Crystal	Symmetry	Case	Functional	Result	experiment
CsTmCoS3	Cmcm	-	HSE06	ε_inf 4.79; real part of the refractive index 2.19; birefringence 0.342; sub-gap reflectivity R 0.139; clamped-ion polarisability 20.5 Å³ per formula unit	-
CaSO4	P6222	at 300 K	r2SCAN	κ_L along a 2.3 W/mK; LTC along the b-axis 2.3 W/mK; c-axis lattice thermal conductivity 3.6 W/mK	CaSO4 (anhydrite, Cmcm): thermal conductivity = 4.76 W/(m K) (polycrystal, 298 K, average over crystal orientations), thermal conductivity = 4.77 W/(m K) (298 K)
Mo2RhPt	Pmm2	-	PBEsol + spin-orbit coupling	energy below which phonons contribute half of the electrical resistivity at 77 K 21 meV	-
In2Mg3Se6	R3, No. 146	-	r2SCAN+rVV10 and r2SCAN	mean polar LO phonon energy 28 meV	-
Sc2P3N7	P-421m	at 600 K	r2SCAN	cubic-to-harmonic force ratio in percent at classical thermal displacements 16; percentage contribution of four-phonon processes to the scattering of heat-carrying phonons 13; coherences' conductivity κ_C as a percentage of total lattice thermal conductivity 22	-
Na2SeO4 (disodium selenate)	Fddd, No. 70	electron transport	HSE06 + spin-orbit coupling	S (900 K, doping 1e+18 cm⁻³) -551 μV/K; S (900 K, doping 1e+19 cm⁻³) -354 μV/K; S (900 K, doping 1e+20 cm⁻³) -169 μV/K	-
ordered Sn0.75Ge0.25O2	Immm, No. 71	hole-type charge carriers	HSE06 + spin-orbit coupling	maximum power factor per unit relaxation time (PF/τ) at 300 K 4.8 ×10¹⁰ W/(m K² s); maximum power factor per unit relaxation time (PF/τ) at 600 K 13 ×10¹⁰ W/(m K² s); maximum power factor per unit relaxation time (PF/τ) at 900 K 23 ×10¹⁰ W/(m K² s)	-
Ge2O6V	C2/c, No. 15	-	HSE06	ε_inf 3.76; real part of the refractive index 1.94; birefringence 0.089; sub-gap reflectivity R 0.102; clamped-ion polarisability 13.0 Å³ per formula unit	-